Calculated properties

We ran DFT (PBE) on Fe3Al (Fm-3m) and found that its DOS within ~0.2 eV of E_F is 0.891 states/eV per atom, its average Fermi velocity is 2.528 10⁵ m/s, its spin polarisation of the electronic states near the Fermi level is -50.64 % and its largest local magnetic moment (spin contribution) is 2.370 μB. Measurements on it find an ordered moment of 1.46 μB (D03, for Fe, Fe1 site).

We ran DFT-LDA on intermetallic WMo2Pt6 (#12) (uniaxial strain ε = -2.4% along [001]) and found that its DOS within ~0.2 eV of E_F is 0.559 states/eV per atom.

We ran rev-vdW-DF2 on Sn4C3Ge (#156) (uniaxial strain ε = +1% along [1-100]) and found that its DOS within ~0.2 eV of E_F is 0.227 states/eV per atom, its E_strained − E_unstrained is 0.385 meV per atom and its applied uniaxial stress (σ > 0 for tension) is 0.723 GPa.

When TlSe-type InTlTe2 is calculated with DFT (PBEsol) (remark: doubtful), the DOS within ~0.2 eV of E_F is 0.334 states/eV per atom.

We ran WC on Pd (Fm-3m) and found that its DOS within ~0.2 eV of E_F is 2.129 states/eV per atom and its average Fermi velocity is 2.991 10⁵ m/s.

When InBAsSb (#25) is calculated with DFT (PBEsol), the DOS within ~0.2 eV of E_F is 0.459 states/eV per atom and the average Fermi velocity is 6.423 10⁵ m/s.

We ran rVV10 on NbSnTe4 (P3m1) (+1.5% biaxial strain in the (0001) plane) and found that its DOS within ~0.2 eV of E_F is 0.879 states/eV per atom, its E_strained − E_unstrained is 2.979 meV per atom and its average of the two in-plane principal stresses (tension taken as positive) is 0.978 GPa.

When YTaP2Cl2 (#187) is calculated with r²SCAN+D3(BJ) (remark: doubtful), the DOS within ~0.2 eV of E_F is 0.623 states/eV per atom.